First-principles data

According to LAK on r2SCAN geometries, a Ga atom (bonded to 4 O; 3.55 Å from the defect) at interstitial H (charge +1; as a hydroxyl; nearest metals In at 2.6 Å, In at 2.7 Å, Ga at 3.0 Å, Ga at 3.0 Å and Zn at 3.4 Å) in amorphous-phase InGaZnO4 (remark: such values missed their lab check; a learned potential made the glass) has a quadrupole interaction constant C_Q of the ⁷¹Ga nucleus of -8.7 MHz.